When magnesium titanium trioxide (MgTiO3) [#99] is calculated with LDA+U, the mean electron effective mass is 0.53 m_e.
We ran PBE on Ca6PSbCl6 [#123] and found that its mean electron effective mass is 0.46 m_e.
When Sc4InGaN6 [#12] is calculated with LDA, the mean electron effective mass is 0.47 m_e.
We ran PBEsol on BaCdSn2O6 [#146] and found that its mean electron effective mass is 0.20 m_e.
We ran PBEsol on Ag2GaAlO4 [#12] (remark: doubtful: the gap is so narrow that the bands may be inverted) and found that its mean electron effective mass is 0.25 m_e.
We ran rev-vdW-DF2 on Ge2SbBiTe5 [#156] and found that its mean electron effective mass is 0.12 m_e.
We ran PBE on InGaO3 [#155] and found that its mean electron effective mass is 0.16 m_e.
We ran r²SCAN on Mg3Y2As4 [#215] and found that its mean electron effective mass is 0.43 m_e.
When Cd3Zn2Se5 [#160] is calculated with PBEsol, the mean electron effective mass is 0.06 m_e.
When ditantalum pentoxide (Ta2O5) [#59] (ε = +3% along [001], all other strain components zero) is calculated with PBE, the mean electron effective mass is 0.53 m_e.
We ran PBEsol on hafnium(IV) carbide (HfC) [#160] and found that its mean electron effective mass is 0.42 m_e.
When WO3 (P21/c) is measured, the electron mass is 0.9 m_e (298 K, approximate value). We ran r²SCAN on WO3 [P4/nmm] (remark: doubtful) and found that its mean electron effective mass is 0.27 m_e.